Computed values

| Formula | System | Functional | Remark | Result |
|---|---|---|---|---|
| bare tungsten(110) | triisobutylaluminium adsorbed on a full inhibitor layer of aniline (bound by aniline → C6H6N* + ½ H2; 2.7 per nm²), 1.48 nm² cell | rev-vdW-DF2//r2SCAN+rVV10 | not checked against measurements | molecular ΔE<sub>ads</sub> (negative for binding) -1.18 eV |
| model SiOCH: methylated a-SiO<sub>2</sub>, 2.8 Si-CH<sub>3</sub> nm⁻², 1.4 OH nm⁻² | reaction Ru(tmm)(CO)3 → Ru(tmm)(CO)2* + CO (Ru(tmm)(CO)3 = tricarbonyl(trimethylenemethane)ruthenium) at a full inhibitor layer of 1,3-diisopropylimidazol-2-ylidene (bound by IiPr + H* → C9H17N2*; 0.7 per nm²), 1.45 nm² cell, gas at 10 Pa | transition-state theory on r2SCAN+rVV10 | not checked against measurements; from a constrained structure, not a true saddle; one patch of a glass that a learned potential made; the slab may have a lower form; with estimated vibrations | log10 of the site-normalized net reaction rate in s⁻¹ at 150 °C, with competing channels neglected -25.1; log10 of the site-normalized net reaction rate in s⁻¹ at 250 °C, with competing channels neglected -20.4; log10 of the site-normalized net reaction rate in s⁻¹ at 350 °C, with competing channels neglected -17.2 |